Task: estimate the HSE06 on r²SCAN geometries result for an O atom (bonded to 3 In and 1 Ga; 3.88 Å from the defect) at interstitial H (charge -1; as a hydroxyl; nearest metals Ga at 2.3 Å, In at 2.4 Å, In at 2.5 Å, In at 2.7 Å and In at 2.8 Å) in a-In-Ga-O (cation ratio In:Ga = 2:1) (remark: such values missed their lab check; a learned potential made the glass; it may ionize in a larger cell; metals trap two of the electrons, and in HSE06 such forms are almost never as stable as charge +1).
Answer: quadrupole coupling C_Q of ¹⁷O 2.01 MHz

Task: estimate the HSE06 on r²SCAN geometries result for an O atom (of a hydroxyl; neighbours Ga at 1.87 Å (which has 4 O), In at 2.20 Å (5 O); H at 0.975 Å; 0.97 Å from the defect) at interstitial H (charge +1; as a hydroxyl; nearest metals Ga at 2.4 Å, In at 2.6 Å, Ga at 2.7 Å, Zn at 2.9 Å and Ga at 3.2 Å) in amorphous InGaZnO_x (In/Ga/Zn molar ratio 1/3/2) (remark: such values missed their lab check; a learned potential made the glass).
Answer: quadrupole coupling C_Q of ¹⁷O -6.28 MHz and field-gradient asymmetry η 0.82

Task: estimate the r²SCAN with semicore states result for an O atom (bonded to 2 In and 2 Zn at 2.06 to 2.16 Å) in a-In-Zn-O (cation ratio In:Zn = 2:1) (defect-free, quenched sample 5) (remark: such values missed their lab check; a learned potential made the glass).
Answer: quadrupole coupling C_Q of ¹⁷O -1.79 MHz

Q: What does HSE06 on r²SCAN geometries give for an O atom (bonded to 2 In and 1 Ga; 3.88 Å from the defect) at interstitial H (charge -1; as H on metal; nearest metals In at 1.8 Å, Ga at 1.9 Å, Ga at 2.6 Å, In at 2.7 Å and Ga at 3.2 Å) in a-In-Ga-O (cation ratio In:Ga = 1:2) (remark: such values missed their lab check; a learned potential made the glass; usually not the lowest form at this charge)?
A: The quadrupole coupling C_Q of ¹⁷O is 6.45 MHz.

Task: estimate the HSE06 on r²SCAN geometries result for an O atom (bonded to 4 In; 2.62 Å from the defect) at interstitial H (charge -1; as H on metal; nearest metals In at 1.9 Å, In at 1.9 Å, In at 3.1 Å, In at 3.3 Å and Zn at 3.4 Å) in a-In-Zn-O (cation ratio In:Zn = 5:1) (remark: such values missed their lab check; a learned potential made the glass; usually not the lowest form at this charge).
Answer: quadrupole coupling C_Q of ¹⁷O -2.16 MHz

Q: What does HSE06 on r²SCAN geometries give for an O atom (bonded to 4 In; 3.52 Å from the defect) at an O vacancy (charge 0; the missing O was bonded to 4 In; nearest metals In at 1.8 Å, In at 1.9 Å, In at 2.2 Å, In at 2.9 Å and In at 3.5 Å) in amorphous In2O3 (remark: such values missed their lab check; a learned potential made the glass; it may ionize in a larger cell)?
A: The quadrupole coupling C_Q of ¹⁷O is 3.03 MHz.

Q: What does LAK on r²SCAN geometries give for an O atom (bonded to 3 In and 1 Ga; 3.69 Å from the defect) at interstitial H (charge -1; as a hydroxyl; nearest metals Ga at 2.3 Å, Ga at 2.6 Å, In at 2.6 Å, Ga at 2.6 Å and In at 2.7 Å) in amorphous In-Ga oxide (In:Ga = 1:1) (remark: such values missed their lab check; a learned potential made the glass; metals trap two of the electrons, and in HSE06 such forms are almost never as stable as charge +1; includes a lasting rearrangement of the glass)?
A: The quadrupole coupling C_Q of ¹⁷O is 1.92 MHz.

Q: What does HSE06 on r²SCAN geometries give for an O atom (bonded to 3 In and 1 Ga; 3.28 Å from the defect) at interstitial H (charge -1; as H on metal; nearest metals In at 1.9 Å, In at 2.0 Å, Zn at 2.7 Å, Ga at 2.9 Å and In at 3.4 Å) in amorphous InGaZnO_x (In/Ga/Zn molar ratio 3/1/1) (remark: such values missed their lab check; a learned potential made the glass; usually not the lowest form at this charge)?
A: The quadrupole coupling C_Q of ¹⁷O is 3.93 MHz.

Q: What does LAK on r²SCAN geometries give for an O atom (bonded to 2 In and 1 Zn at 1.89 to 2.13 Å) in amorphous InGaZnO_x (In/Ga/Zn molar ratio 1/1/2) (defect-free, quenched sample 8) (remark: such values missed their lab check; a learned potential made the glass)?
A: The quadrupole coupling C_Q of ¹⁷O is 3.50 MHz.

Task: estimate the HSE06 on r²SCAN geometries result for an O atom (bonded to 1 In and 2 Ga; 3.15 Å from the defect) at an O vacancy holding one H (charge +1; as H on metal; the missing O was bonded to 3 Ga; nearest metals Ga at 1.8 Å, Ga at 1.9 Å, Ga at 2.2 Å, Ga at 3.6 Å and Ga at 3.8 Å) in amorphous In-Ga oxide (In:Ga = 1:5) (remark: such values missed their lab check; a learned potential made the glass).
Answer: quadrupole coupling C_Q of ¹⁷O 5.62 MHz

Task: estimate the r²SCAN with semicore states result for an O atom (bonded to 2 In and 2 Zn at 1.93 to 2.29 Å) (the higher in coupling of 2 such) in amorphous InGaZnO_x (In/Ga/Zn molar ratio 3/2/1) (defect-free, quenched sample 7) (remark: such values missed their lab check; a learned potential made the glass).
Answer: quadrupole coupling C_Q of ¹⁷O 2.34 MHz

Q: What does HSE06 on r²SCAN geometries give for an O atom (bonded to 3 Ga; 3.06 Å from the defect) at an O vacancy (charge 0; the missing O was bonded to 3 In and 1 Ga; nearest metals Ga at 1.6 Å, In at 1.8 Å, In at 2.6 Å, In at 2.7 Å and Ga at 3.2 Å) in amorphous InGaZnO_x (In/Ga/Zn molar ratio 1/4/1) (remark: such values missed their lab check; a learned potential made the glass)?
A: The quadrupole coupling C_Q of ¹⁷O is 5.08 MHz.

Q: What does DFT (r2SCAN) give for an O atom (bonded to 1 In, 1 Ga and 1 Zn; 2.72 Å from the defect) at an O vacancy with one H 3.3 Å away (charge -1; as H on metal; the missing O was bonded to 3 In and 1 Zn; the metals nearest to the vacant site are In at 1.7 Å, In at 2.1 Å, In at 2.5 Å, In at 2.7 Å and Zn at 3.7 Å) in amorphous InGaZnO_x (In/Ga/Zn molar ratio 3/1/2) (remark: such values missed their lab check; a learned potential made the glass; it may ionize in a larger cell; metals trap two of the electrons, and in HSE06 such forms are almost never as stable as charge +1)?
A: The quadrupole coupling C_Q of ¹⁷O is 5.53 MHz and the field-gradient asymmetry η is 0.72.

Task: estimate the HSE06 on r²SCAN geometries result for an O atom (bonded to 2 In and 1 Ga; 3.76 Å from the defect) at interstitial H (charge -1; as H on metal; nearest metals In at 1.8 Å, Ga at 1.9 Å, Ga at 2.7 Å, Ga at 3.2 Å and In at 3.2 Å) in amorphous In-Ga-Zn oxide (In:Ga:Zn = 2:1:1) (remark: such values missed their lab check; a learned potential made the glass; the structure isn't a minimum in HSE06; usually not the lowest form at this charge; includes a lasting rearrangement of the glass).
Answer: quadrupole coupling C_Q of ¹⁷O 4.71 MHz

Task: estimate the r²SCAN with semicore states result for an O atom (bonded to 1 Ga and 3 Zn at 1.88 to 2.04 Å) in amorphous InGaZnO_x (In/Ga/Zn molar ratio 1/3/6) (defect-free, quenched sample 7) (remark: such values missed their lab check; a learned potential made the glass).
Answer: quadrupole coupling C_Q of ¹⁷O 2.48 MHz

Q: What does DFT (r2SCAN) give for an O atom (bonded to 1 In and 3 Ga; 3.67 Å from the defect) at an O vacancy with one H 3.0 Å away (charge -1; as H on metal; the missing O was bonded to 2 Ga and 1 Zn; the metals nearest to the vacant site are Zn at 1.8 Å, In at 2.0 Å, In at 2.5 Å, Ga at 3.3 Å and Ga at 3.5 Å) in amorphous InGaZnO_x (In/Ga/Zn molar ratio 2/3/1) (remark: such values missed their lab check; a learned potential made the glass; metals trap two of the electrons, and in HSE06 such forms are almost never as stable as charge +1; includes a lasting rearrangement of the glass)?
A: The quadrupole coupling C_Q of ¹⁷O is 3.77 MHz and the field-gradient asymmetry η is 0.11.

Q: What does LAK on r²SCAN geometries give for an O atom (bonded to 1 Ga and 2 Zn; 2.99 Å from the defect) at interstitial H (charge -1; as a hydroxyl; nearest metals Ga at 2.3 Å, Zn at 2.6 Å, Zn at 2.7 Å, Ga at 2.7 Å and Ga at 3.4 Å) in amorphous Ga-Zn oxide (Ga:Zn = 1:5) (remark: such values missed their lab check; a learned potential made the glass; metals trap two of the electrons, and in HSE06 such forms are almost never as stable as charge +1)?
A: The quadrupole coupling C_Q of ¹⁷O is 4.62 MHz.

Task: estimate the LAK on r²SCAN geometries result for an O atom (bonded to 1 In and 3 Zn; 3.00 Å from the defect) at interstitial H (charge +1; as a hydroxyl; nearest metals Zn at 2.2 Å, Zn at 2.3 Å, Zn at 2.4 Å, Zn at 2.5 Å and Zn at 2.6 Å) in a-In-Zn-O (cation ratio In:Zn = 1:5) (remark: such values missed their lab check; a learned potential made the glass).
Answer: quadrupole coupling C_Q of ¹⁷O -3.39 MHz

Task: estimate the HSE06 on r²SCAN geometries result for an O atom (bonded to 3 In and 1 Ga; to 2 In and 1 Ga without the defect; 3.33 Å from the defect) at interstitial H (charge -1; as a hydroxyl; nearest metals In at 2.6 Å, In at 2.6 Å, In at 2.7 Å, In at 2.7 Å and In at 3.1 Å) in a-In-Ga-O (cation ratio In:Ga = 3:1) (remark: such values missed their lab check; a learned potential made the glass; metals trap two of the electrons, and in HSE06 such forms are almost never as stable as charge +1; includes a lasting rearrangement of the glass).
Answer: quadrupole coupling C_Q of ¹⁷O 2.42 MHz

Q: What does LAK on r²SCAN geometries give for an O atom (bonded to 2 Ga and 1 Zn; 3.16 Å from the defect) at interstitial H (charge -1; as a hydroxyl; nearest metals Zn at 2.4 Å, Zn at 2.5 Å, Ga at 2.6 Å, Ga at 2.8 Å and Zn at 3.0 Å) in a-Ga-Zn-O (cation ratio Ga:Zn = 1:1) (remark: such values missed their lab check; a learned potential made the glass; metals trap two of the electrons; includes a lasting rearrangement of the glass)?
A: The quadrupole coupling C_Q of ¹⁷O is 4.56 MHz.

Q: What does r²SCAN with semicore states give for an O atom (bonded to 2 In and 1 Ga at 1.79 to 2.20 Å) in amorphous In-Ga-Zn oxide (In:Ga:Zn = 4:1:1) (defect-free, quenched sample 7) (remark: such values missed their lab check; a learned potential made the glass)?
A: The quadrupole coupling C_Q of ¹⁷O is 3.83 MHz.

Task: estimate the LAK on r²SCAN geometries result for an O atom (bonded to 3 Ga; 3.10 Å from the defect) at an O vacancy (charge +2; the missing O was bonded to 3 Ga; nearest metals Ga at 1.9 Å, Ga at 1.9 Å, Ga at 2.0 Å, Ga at 3.1 Å and Ga at 3.2 Å) in glassy Ga2O3 (remark: such values missed their lab check; a learned potential made the glass).
Answer: quadrupole coupling C_Q of ¹⁷O 6.16 MHz

Task: estimate the DFT (r2SCAN) result for an O atom (bonded to 4 In; 3.80 Å from the defect) at interstitial H (charge -1; as a hydroxyl; nearest metals In at 2.5 Å, In at 2.5 Å, In at 2.7 Å, Zn at 2.8 Å and In at 2.9 Å) in a-In-Zn-O (cation ratio In:Zn = 1:1) (remark: such values missed their lab check; a learned potential made the glass; it may ionize in a larger cell; metals trap two of the electrons, and in HSE06 such forms are almost never as stable as charge +1).
Answer: quadrupole coupling C_Q of ¹⁷O 2.43 MHz and field-gradient asymmetry η 0.79

Q: What does LAK on r²SCAN geometries give for an O atom (bonded to 2 Ga and 1 Zn; 3.92 Å from the defect) at interstitial H (charge -1; as a hydroxyl; nearest metals Zn at 2.4 Å, Zn at 2.5 Å, Zn at 2.6 Å, Zn at 2.6 Å and Ga at 3.2 Å) in amorphous Ga-Zn oxide (Ga:Zn = 1:2) (remark: such values missed their lab check; a learned potential made the glass; metals trap two of the electrons, and in HSE06 such forms are almost never as stable as charge +1; includes a lasting rearrangement of the glass)?
A: The quadrupole coupling C_Q of ¹⁷O is 5.25 MHz.

Q: What does DFT (r2SCAN) give for an O atom (bonded to 2 Ga and 1 Zn; 2.62 Å from the defect) at an O vacancy (charge +2; the missing O was bonded to 3 Ga and 1 Zn; nearest metals Ga at 1.9 Å, Ga at 2.3 Å, Zn at 2.5 Å, Ga at 2.8 Å and Ga at 3.0 Å) in amorphous Ga-Zn oxide (Ga:Zn = 5:1) (remark: such values missed their lab check; a learned potential made the glass; includes a lasting rearrangement of the glass)?
A: The quadrupole coupling C_Q of ¹⁷O is 4.61 MHz and the field-gradient asymmetry η is 0.54.

Q: What does HSE06 on r²SCAN geometries give for an O atom (bonded to 2 In, 1 Ga and 1 Zn; to 3 In and 1 Ga without the defect; 2.40 Å from the defect) at an O vacancy holding two H (charge +2; as one H on metal and a hydroxyl; the missing O was bonded to 2 Ga and 1 Zn; nearest metals Ga at 1.8 Å, Zn at 1.9 Å, Ga at 2.8 Å, Ga at 3.2 Å and In at 3.5 Å) in amorphous InGaZnO_x (In/Ga/Zn molar ratio 10/1/1) (remark: such values missed their lab check; a learned potential made the glass; the sign means little, as η is near 1)?
A: The quadrupole coupling C_Q of ¹⁷O is 1.92 MHz.

Q: What does HSE06 on r²SCAN geometries give for an O atom (bonded to 2 In and 2 Zn; 3.99 Å from the defect) at interstitial H (charge +1; as a hydroxyl; nearest metals Zn at 2.5 Å, Zn at 2.5 Å, Zn at 2.7 Å, Zn at 2.7 Å and In at 2.8 Å) in a-In-Zn-O (cation ratio In:Zn = 1:2) (remark: such values missed their lab check; a learned potential made the glass)?
A: The quadrupole coupling C_Q of ¹⁷O is 2.62 MHz.

Q: What does DFT (r2SCAN) give for an O atom (bonded to 1 In, 1 Ga and 1 Zn; 2.93 Å from the defect) at an O vacancy holding one H (charge +1; as H on metal; the missing O was bonded to 2 In and 1 Ga; nearest metals Ga at 1.8 Å, In at 2.5 Å, In at 2.5 Å, Zn at 3.2 Å and In at 3.6 Å) in amorphous InGaZnO_x (In/Ga/Zn molar ratio 5/1/6) (remark: such values missed their lab check; a learned potential made the glass)?
A: The quadrupole coupling C_Q of ¹⁷O is 4.70 MHz and the field-gradient asymmetry η is 0.53.

Q: What does DFT (r2SCAN) give for an O atom (bonded to 2 In, 1 Ga and 1 Zn; 3.18 Å from the defect) at an O vacancy (charge 0; the missing O was bonded to 2 In and 1 Zn; nearest metals In at 1.7 Å, In at 1.9 Å, Zn at 2.0 Å, Zn at 2.9 Å and Ga at 3.6 Å) in amorphous In-Ga-Zn oxide (In:Ga:Zn = 2:1:2) (remark: such values missed their lab check; a learned potential made the glass)?
A: The quadrupole coupling C_Q of ¹⁷O is 3.24 MHz and the field-gradient asymmetry η is 0.67.

Q: What does LAK on r²SCAN geometries give for an O atom (bonded to 2 In and 2 Zn at 2.02 to 2.31 Å) in amorphous In-Zn oxide (In:Zn = 1:3) (defect-free, quenched sample 6) (remark: such values missed their lab check; a learned potential made the glass)?
A: The quadrupole coupling C_Q of ¹⁷O is 3.55 MHz.